Simulation summary

[r2SCAN+D3(BJ)-ATM] SrZrSO6 in P312, +3.6% shear, axes [11-20] and [0001] (remark: without LO-TO splitting): maximum zone-center phonon frequency (no LO-TO splitting) = 758 1/cm
[MEAM (force field)] TiAl3-type VPt3, +1% biaxial strain parallel to (100) (remark: without LO-TO splitting): maximum zone-center phonon frequency (no LO-TO splitting) = 246 1/cm
[DFT-HSE06] CaTiPt2Sn in I-4m2 (remark: without LO-TO splitting): maximum zone-center phonon frequency (no LO-TO splitting) = 240 1/cm
[DFT-HSE06] NbRuPtPd in Pmmm (remark: doubtful: differences from other cells or methods may come from unequal k-meshes, smearings or other settings; without LO-TO splitting): maximum zone-center phonon frequency (no LO-TO splitting) = 221 1/cm
[DFT-HSE06] Hf3CP2 in Immm (remark: without LO-TO splitting): maximum zone-center phonon frequency (no LO-TO splitting) = 531 1/cm
[DFT-r2SCAN] Cu2Ga2STe3 in C2, +2% biaxial strain in the (001) plane (remark: without LO-TO splitting): maximum zone-center phonon frequency (no LO-TO splitting) = 284 1/cm
[DFT-r2SCAN] Ru2PdPtO8 in Immm (remark: without LO-TO splitting): maximum zone-center phonon frequency (no LO-TO splitting) = 729 1/cm
[DFT-r2SCAN] Cs2TeSOF4 in Cm (remark: without LO-TO splitting): maximum zone-center phonon frequency (no LO-TO splitting) = 811 1/cm
[DFT-HSE06] Lu3As2S in P-3m1 (remark: without LO-TO splitting): maximum zone-center phonon frequency (no LO-TO splitting) = 266 1/cm
[DFT-PBEsol] Mn4Al3Si in P4/mmm (remark: without LO-TO splitting): maximum zone-center phonon frequency (no LO-TO splitting) = 361 1/cm
[DFT-PBEsol] scandium oxysulphide (Sc2O2S) in P-3m1 (remark: without LO-TO splitting): maximum zone-center phonon frequency (no LO-TO splitting) = 503 1/cm
[DFT-PBEsol] trigonal silver dicyanamide (AgC2N3) (remark: without LO-TO splitting): maximum zone-center phonon frequency (no LO-TO splitting) = 2376 1/cm
[DFT-r2SCAN] LiCuS in P6_3/mmc (remark: without LO-TO splitting): maximum zone-center phonon frequency (no LO-TO splitting) = 361 1/cm
[PET-OMat-S (machine-learned potential)] CsRbZn2P2 in P-3m1 (remark: without LO-TO splitting): maximum zone-center phonon frequency (no LO-TO splitting) = 293 1/cm
[PET-OMat-S (machine-learned potential)] ZrPtGe in P-6m2 (remark: without LO-TO splitting): maximum zone-center phonon frequency (no LO-TO splitting) = 231 1/cm
[MACE-MPA-0 (machine-learned potential)] GaAlB2P4 in Pm, -0.8% biaxial strain parallel to (100) (remark: without LO-TO splitting): maximum zone-center phonon frequency (no LO-TO splitting) = 536 1/cm